Calculations on hole carriers in BaTiOF4 (Pbcm) with r2SCAN + spin-orbit coupling yield a Seebeck coefficient at 900 K (doping 1e+18 per cm³) of 771 μV/K, a Seebeck coefficient at 900 K (doping 1e+19 per cm³) of 572 μV/K, a Seebeck coefficient at 900 K (doping 1e+20 per cm³) of 374 μV/K and a Seebeck coefficient at 900 K (doping 1e+21 per cm³) of 171 μV/K.
Calculations on n-type conduction in δ-tungsten carbide with HSE06 + spin-orbit coupling yield a Seebeck coefficient at 900 K (doping 1e+18 per cm³) of 14 μV/K, a Seebeck coefficient at 900 K (doping 1e+19 per cm³) of 14 μV/K, a Seebeck coefficient at 900 K (doping 1e+20 per cm³) of 12 μV/K and a Seebeck coefficient at 900 K (doping 1e+21 per cm³) of 0 μV/K.
With HSE06 + spin-orbit coupling, we obtain for n-type conduction in niobium tetratelluride (NbTe4) (P4/mcc) a Seebeck coefficient at 900 K (doping 1e+18 per cm³) of -15 μV/K, a Seebeck coefficient at 900 K (doping 1e+19 per cm³) of -15 μV/K, a Seebeck coefficient at 900 K (doping 1e+20 per cm³) of -14 μV/K and a Seebeck coefficient at 900 K (doping 1e+21 per cm³) of -7 μV/K.
Calculations on n-type conduction in W2MoTe4Se2 (P3m1) with HSE06 + spin-orbit coupling yield a Seebeck coefficient at 900 K (doping 1e+18 per cm³) of -147 μV/K, a Seebeck coefficient at 900 K (doping 1e+19 per cm³) of -255 μV/K and a Seebeck coefficient at 900 K (doping 1e+20 per cm³) of -157 μV/K.
Calculations on n-type conduction in Ag2SnTeS2 (Cmc21) with HSE06 + spin-orbit coupling yield a Seebeck coefficient at 900 K (doping 1e+18 per cm³) of -403 μV/K, a Seebeck coefficient at 900 K (doping 1e+19 per cm³) of -218 μV/K and a Seebeck coefficient at 900 K (doping 1e+20 per cm³) of -93 μV/K.
Calculations on electrons in MgMoO4 (I41/amd) with HSE06 + spin-orbit coupling yield a Seebeck coefficient at 900 K (doping 1e+18 per cm³) of -757 μV/K, a Seebeck coefficient at 900 K (doping 1e+19 per cm³) of -558 μV/K, a Seebeck coefficient at 900 K (doping 1e+20 per cm³) of -364 μV/K and a Seebeck coefficient at 900 K (doping 1e+21 per cm³) of -189 μV/K.
With HSE06 + spin-orbit coupling, we obtain for n-type conduction in HgAsP (P3m1) a Seebeck coefficient at 900 K (doping 1e+18 per cm³) of -204 μV/K, a Seebeck coefficient at 900 K (doping 1e+19 per cm³) of -341 μV/K, a Seebeck coefficient at 900 K (doping 1e+20 per cm³) of -195 μV/K and a Seebeck coefficient at 900 K (doping 1e+21 per cm³) of -86 μV/K.
With r2SCAN + spin-orbit coupling, we obtain for hole carriers in Ba3(PSe4)(PO4) (P-1) a Seebeck coefficient at 900 K (doping 1e+18 per cm³) of 628 μV/K, a Seebeck coefficient at 900 K (doping 1e+19 per cm³) of 430 μV/K, a Seebeck coefficient at 900 K (doping 1e+20 per cm³) of 235 μV/K and a Seebeck coefficient at 900 K (doping 1e+21 per cm³) of 75 μV/K.
With HSE06 + spin-orbit coupling, we obtain for hole carriers in C2H6KN4O4P (Fdd2) (remark: The holes are so heavy that they may hop rather than move in bands, which the calculation assumes) a Seebeck coefficient at 900 K (doping 1e+18 per cm³) of 830 μV/K, a Seebeck coefficient at 900 K (doping 1e+19 per cm³) of 631 μV/K, a Seebeck coefficient at 900 K (doping 1e+20 per cm³) of 433 μV/K and a Seebeck coefficient at 900 K (doping 1e+21 per cm³) of 232 μV/K.
Calculations on n-type conduction in Cu2GaBSe4 (I-4) with r2SCAN + spin-orbit coupling yield a Seebeck coefficient at 900 K (doping 1e+18 per cm³) of -460 μV/K, a Seebeck coefficient at 900 K (doping 1e+19 per cm³) of -279 μV/K and a Seebeck coefficient at 900 K (doping 1e+20 per cm³) of -162 μV/K.
Calculations on hole carriers in thallium fluoroberyllate (Tl2BeF4) (Pnma) with r2SCAN + spin-orbit coupling (remark: The holes are so heavy that they may hop rather than move in bands, which the calculation assumes) yield a Seebeck coefficient at 900 K (doping 1e+18 per cm³) of 862 μV/K, a Seebeck coefficient at 900 K (doping 1e+19 per cm³) of 664 μV/K, a Seebeck coefficient at 900 K (doping 1e+20 per cm³) of 465 μV/K and a Seebeck coefficient at 900 K (doping 1e+21 per cm³) of 266 μV/K.
With r2SCAN + spin-orbit coupling, we obtain for hole carriers in Ge3Te2Se (C2/m) (remark: The undoped crystal's own electrons and holes change the coefficient by 10 μV/K or more up to 10¹⁸ per cm³ at 300 K, up to 10¹⁹ at 600 K and up to 10²⁰ at 900 K, and the second set's often at heavier doping and lower temperature too. Those values hang on the gap, and on giving electrons and holes the same relaxation time. r2SCAN usually makes a gap too narrow. HSE06 gives these bands a gap of 0.31 eV) a Seebeck coefficient at 900 K (doping 1e+18 per cm³) of 59 μV/K, a Seebeck coefficient at 900 K (doping 1e+19 per cm³) of 102 μV/K, a Seebeck coefficient at 900 K (doping 1e+20 per cm³) of 193 μV/K and a Seebeck coefficient at 900 K (doping 1e+21 per cm³) of 93 μV/K.
With HSE06 + spin-orbit coupling, we obtain for n-type conduction in Ba2PO3N (Pnma) a Seebeck coefficient at 900 K (doping 1e+18 per cm³) of -734 μV/K, a Seebeck coefficient at 900 K (doping 1e+19 per cm³) of -536 μV/K, a Seebeck coefficient at 900 K (doping 1e+20 per cm³) of -339 μV/K and a Seebeck coefficient at 900 K (doping 1e+21 per cm³) of -150 μV/K.
Calculations on n-type conduction in AgGa(SO4)2 (C2/m) with r2SCAN + spin-orbit coupling yield a Seebeck coefficient at 900 K (doping 1e+18 per cm³) of -544 μV/K, a Seebeck coefficient at 900 K (doping 1e+19 per cm³) of -348 μV/K and a Seebeck coefficient at 900 K (doping 1e+20 per cm³) of -164 μV/K.
With r2SCAN + spin-orbit coupling, we obtain for hole carriers in Ba2Ca3Bi4 (P21/c) (remark: The undoped crystal's own electrons and holes change the coefficient by 10 μV/K or more up to 10¹⁸ per cm³ at 300 K, up to 10¹⁹ at 600 K and up to 10²⁰ at 900 K, and the second set's often at heavier doping and lower temperature too. Those values hang on the gap, and on giving electrons and holes the same relaxation time. r2SCAN usually makes a gap too narrow. HSE06 gives these bands a gap of 0.31 eV) a Seebeck coefficient at 900 K (doping 1e+18 per cm³) of 113 μV/K, a Seebeck coefficient at 900 K (doping 1e+19 per cm³) of 121 μV/K, a Seebeck coefficient at 900 K (doping 1e+20 per cm³) of 154 μV/K and a Seebeck coefficient at 900 K (doping 1e+21 per cm³) of 46 μV/K.
Calculations on hole carriers in La3Ga3Al2SnO14 (P321) with r2SCAN + spin-orbit coupling yield a Seebeck coefficient at 900 K (doping 1e+18 per cm³) of 834 μV/K, a Seebeck coefficient at 900 K (doping 1e+19 per cm³) of 635 μV/K, a Seebeck coefficient at 900 K (doping 1e+20 per cm³) of 437 μV/K and a Seebeck coefficient at 900 K (doping 1e+21 per cm³) of 239 μV/K.